Calculated properties

formula	symmetry	system	functional	remark	result
bulk GaSb (F-43m) in which Ge substitutes for 6.25% of the Ga (N_Ge = 1.1×10²¹ cm⁻³)	-	regular array of uncharged dopant atoms, r2SCAN+rVV10-optimized cell of the undoped host, spin-orbit effects omitted	r²SCAN	the same calculation in HSE06 missed its lab check	calculated energy gap change of the dopant-free host with an equal number of excess electrons in a homogeneous neutralizing background 0.000 eV
vacuum-separated HfO$_{2}$ (111) slab containing 6 cation layers and constructed from the monoclinic structure (space group P21/c)	-	Hf-site Gd doping in the outermost metal layer, 2 Gd and 1 vacant O site per 49 Å² of film, uncapped	LDA on r²SCAN+rVV10 geometries	not checked against measurements	dissolution energy of bixbyite Gd$_{2}$O$_{3}$ with displaced host cations forming monoclinic HfO$_{2}$ -0.380 eV per Gd; E$_{vac}$ offset change vs. undoped film (dopant-side face − far face) -0.33 eV
hydroxyl-terminated wurtzite ZnO(0001) with bridging OH at a surface density of 5.6 nm⁻²	-	F atom (bonded to Zn of the surface; accepting an H bond from O) of reacted NF3 (split into NO (with O from the slab, on O) and 3 × F (on Zn)), adsorption density 0.92 nm⁻²	r²SCAN+rVV10	the slab has an unscreened polarization field; other products may be lower	F–Zn bond length to the surface 2.04 Å; d(H···A) of the H-bond accepted from O 1.71 Å; height above the topmost non-hydrogen atom of the adsorbate-free surface 0.2 Å
Hf on Si's site near the interface of SiO2 on Si0.75Ge0.25(001) strained to Si	-	1.4 Å into the amorphous SiO2 from interface 1, at a site bonded to 4 O, Fermi level at the VBM of Si0.75Ge0.25, against hcp Hf and Si	HSE	one site in one model; a hybrid's energy for a metal is a doubtful reference; not checked against measurements	formation energy (q = 0) -1.18 eV
elemental silicon	Fd$\bar{3}$m, no. 227	interstitial Ta at the perfect 60° dislocation, Burgers vector 1/2⟨110⟩, line along ⟨110⟩, glide plane (111), core structure: glide set, with a 5/7 ring and its core atoms paired along the line, one defect per 15.4 Å of line	r²SCAN	this method missed its lab check	dislocation binding energy of the defect with charge +1, positive if attractive 0.91 eV; dislocation binding energy of the defect with charge 0, positive if attractive 0.70 eV
In$_{2}$O$_{3}$ in the amorphous state	-	In atom (bonded to 4 O; to 5 O without the defect; 3.61 Å from the defect) at an O vacancy holding one H (charge -1; as H on metal; the missing O was bonded to 3 In; nearest metals In at 1.7 Å, In at 1.9 Å, In at 2.2 Å, In at 3.3 Å and In at 3.7 Å)	r²SCAN	such values missed their lab check, which had only other elements; a learned potential made the glass; the structure isn't a minimum in HSE06; it may ionize in a larger cell; metals trap two of the electrons, and in HSE06 such forms are almost never as stable as charge +1	¹¹⁵In C_Q -324 MHz; asymmetry η$_{Q}$ of the quadrupole coupling tensor 0.36
surface Pt vacancy on I4/mmm Pt$_{2}$Si(110) with Si termination	-	without reconstruction, thermodynamically most stable termination	RPBE	the same calculation in r2SCAN missed its lab check on pure metals' adatoms	diffusion barrier E$_{m}$ along [$\bar{1}$10] 0.78 eV; Arrhenius activation energy for diffusion (formation + migration) in direction [$\bar{1}$10], stoichiometric material at 300 °C 1.26 eV
bare InP (110) substrate	-	surface In atom (bonded to 3 P, and to 2 F of the adsorbate; 2.4 Å below the adsorbate-free surface's top heavy atom) beside reacted ClF3 (split into Cl (on In and P), 2 × F (on In) and F (on P)), adsorption density 0.68 nm⁻²	r²SCAN ΔSCF on r²SCAN+rVV10 geometries	its lab check passed, but had no case like this; other products may be lower	ΔBE(In 3d5/2) vs. the substrate peak 0.20 eV; In 3d5/2 CLS in the initial-state approximation, relative to the substrate peak -0.15 eV; final-state component of the In 3d5/2 CLS (referenced to the substrate line) 0.35 eV
amorphous InGaZnO$_{4}$ with an amorphous SiO$_{2}$ overlayer (model #2)	-	In atom (bonded to 5 O at 2.05 to 2.23 Å and 1 F at 2.20 Å; bonded to the added F; 2.6 Å into the amorphous InGaZnO4 from the interface) at an O vacancy with added F (charge +1; 3.5 Å into the amorphous InGaZnO4 from the interface) in a stack	HSE06 ΔSCF	atoms' shifts narrowly missed their lab check; one small model of the interface	ΔBE(In 3d) vs. the interior mean of defect-free amorphous InGaZnO$_{4}$ 0.78 eV
SiH$_{2}$OC(CH$_{3}$)(CHC(CH$_{3}$)(O))* on Ir(100)	-	-	rev-vdW-DF2	-	net atoms-in-molecules (AIM) charge of the adsorbate 0.04 e; change in work function due to adsorption of one adsorbate per 1.19 nm² -0.86 eV; harmonic ν$_{max}$ of the adsorbate 3067 1/cm
amorphous In-Ga-Zn-O (In:Ga:Zn = 1:2:1)	-	Zn atom (neighbours O at 2.05, 2.05, 2.06 and 2.37 Å; H at 1.68 Å; nearest metal Ga at 2.92 Å; 1.68 Å from the defect) at an O vacancy holding one H (charge 0; as H on metal; the missing O was bonded to 1 In, 1 Ga and 1 Zn; nearest metals Ga at 1.8 Å, Zn at 2.2 Å, In at 2.5 Å, Zn at 3.2 Å and Ga at 3.2 Å)	HSE06 on r²SCAN geometries	not checked against measurements; a learned potential made the glass; the isotropic part lacks core polarization; this form is never the stable one in HSE06	Fermi contact term a$_{iso}$ for ⁶⁷Zn 42.2 MHz; smallest-magnitude ⁶⁷Zn A-tensor principal component 40.7 MHz; principal ⁶⁷Zn hyperfine coupling constant of intermediate magnitude 40.8 MHz; ⁶⁷Zn hyperfine coupling A$_{zz}$ (largest-magnitude principal value) 45.2 MHz
the reaction CH3CH2I* → C2H5* + I* on Mo(110) precovered with 8.9 Cl per nm²	-	1.12 nm² cell	RPBE//rev-vdW-DF2	the barrier may be too high, as the path starts above the reactants' lowest state; the saddle is mainly another motion than the bond's breaking; it binds differently on the clean surface	change in apparent activation energy relative to the clean surface, both measured from the gas phase 3.12 eV
ordered Hf$_{0.5}$Zr$_{0.5}$O$_{2}$	Pc, no. 7	$\mathrm{F_{O}}$-$\mathrm{La_{Hf}}$ pair, ferroelectric orthorhombic phase with alternating (001) planes of Hf and Zr, q = +1, S = 1/2, at the O site neighboring 1 Hf and 2 Zr at 2.11 Å on average, near-C1 symmetry	PBEsol on HSE06 geometries	a lower, rearranged state exists	integrated spin density summed over all F sites 0.00 electrons; integrated spin density summed over all Hf sites -0.01 electrons; integrated spin density summed over all La sites 0.04 electrons; integrated spin density summed over all O sites 0.98 electrons; integrated spin density summed over all Zr sites 0.00 electrons
α-quartz silicon dioxide	-	$\mathrm{Ge_{Si}}$-$\mathrm{Na_{i}}$ pair, N↑ − N↓ equivalent to 0 μB at q = +1 and 1 μB at q = 0, higher-lying local minimum at q = +1	HISS	one charge is never the lowest (negative U); such values missed their lab check	E(q = +1, R$_{eq}$ of q = 0) − E(q = +1, R$_{eq}$ of q = +1) 3.13 eV
dinickel silicide	Pnma, no. 62	vanadium incorporated on the nickel sublattice, most stable of the symmetry-inequivalent sites	r²SCAN	not checked against measurements	V impurity formation energy, referenced to bulk V and bulk Ni 0.51 eV
platinum dialuminide	Fm$\bar{3}$m, no. 225	V_Al–B complex, 3 Pt and 3 Al around B, counting Al vacancy formation relative to pure Al, B supplied by B$_{2}$H$_{6}$ with loss of H$_{2}$	r²SCAN	not checked against measurements	solution energy E$_{sol}$ excluding zero-point energy 2.95 eV; zero-point-corrected energy of solution ΔE$_{sol}$ 2.57 eV
protolytic elimination of HCl from Al(CH$_{3}$O)Cl$_{2}$ + CH$_{3}$OH to form Al(CH$_{3}$O)$_{2}$Cl in the gas phase	-	-	r²SCAN-D4//ωB97X-D3(BJ)	-	enthalpy of reaction at 298 K 20.6 kJ mol⁻¹
F at the coincidence interface of Ru(0001) with N-terminated TiN(111)	-	one solute atom per 1.01 nm², matched at 16:13 surface cells, rotated by 13.9°, TiN strained by 0.3% and 0.3%	RPBE	the same calculation in r2SCAN missed its lab check; an idealized interface, with no sites tried inside the TiN	Rice-Wang change in work of separation per solute atom, solute on the TiN fracture surface (negative if embrittling) -3.63 eV
hydroxylated monoclinic ZrO$_{2}$ (001) surface with 7.5 bridging OH/nm², after uptake of 3.7 HCl/nm²	-	surface area of 1.07 nm² per cell	r²SCAN+rVV10	from a provisional projection	mean ICOHP of the intact Zr–O back bonds before modification, for surface Zr bonded to 1 Cl of the added atoms -4.60 eV; final-state average ICOHP of the unbroken back bonds to O of surface Zr atoms having 1 added Cl neighbours -4.10 eV
amorphous InZnO_x (In/Zn = 1/1)	-	Zn atom (bonded to 4 O; 3.91 Å from the defect) at interstitial H (charge -1; as H on metal; nearest metals Zn at 1.6 Å, In at 2.0 Å, In at 2.7 Å, Zn at 2.7 Å and Zn at 2.8 Å)	HSE06 on r²SCAN geometries	such values missed their lab check; a learned potential made the glass; usually not the lowest form at this charge; includes a lasting rearrangement of the glass	C_Q (e²qQ/h) of ⁶⁷Zn -22.8 MHz
ferroelectric orthorhombic hafnium dioxide	-	$\mathrm{Y_{Hf}}$ defect, charge 0, spin 1/2, about C1 symmetry, nucleus: Hf with 7 O at 2.05 to 2.20 Å, 3.18 Å from the atom with the most spin	r²SCAN on HSE06 geometries	a lower, rearranged state exists; the defect's images may have set the spin's place; the electron may be partly the host's own; the isotropic part lacks core polarization	¹⁷⁷Hf Fermi contact hyperfine interaction -7.48 MHz; dipolar ¹⁷⁷Hf hyperfine coupling constant T (A∥ = a$_{iso}$ + 2T) -0.23 MHz
amorphous In-Ga-Zn oxide (In:Ga:Zn = 1:3:6)	-	defect-free, quenched sample 5	HSE06 ΔSCF on r²SCAN geometries	such values missed their lab check; a learned potential made the glass	change in the site-averaged binding-energy spacing ΔE$_{B}$(O 1s − In 3d) on going from crystalline In$_{2}$O$_{3}$ to the sample 0.19 eV; change in the average O 1s − Ga 2p binding energy difference relative to crystalline β-Ga$_{2}$O$_{3}$ -0.30 eV; change in the site-averaged binding-energy spacing ΔE$_{B}$(O 1s − Zn 2p) on going from crystalline ZnO to the sample -0.28 eV
ordered AlSb$_{0.5}$As$_{0.5}$	P$\bar{4}$m2, no. 115	$\mathrm{Te_{As}}$ defect, alloy with ordered site occupancies	HSE06 + a hydrogenic model with r²SCAN's band mass	spin-orbit coupling matters here, and is left out; this method missed its lab check	(+/0) thermodynamic transition level above the valence band edge 1.32 eV; donor ionization energy (+/0) 0.02 eV
gallium(III) nitride	-	$\mathrm{Cd_{Ga}}$-$\mathrm{Mn_{Ga}}$ pair, charge -1, spin 2, about Cs symmetry, nucleus: Ga with 4 N at 1.92 to 1.96 Å, 3.2 Å from the atom with the most spin, mean of 2 alike	HSE	-	e²qQ/h for ⁶⁹Ga -4.82 MHz; asymmetry of the EFG tensor 0.40; atomic spin population (Voronoi partitioning) 0.011 electrons; s-orbital spin population in the atom's PAW sphere 0.003 electrons; local p-channel spin population (PAW-sphere projection) 0.005 electrons; atomic d spin population ρ$_{d}$ (PAW sphere) 0.003 electrons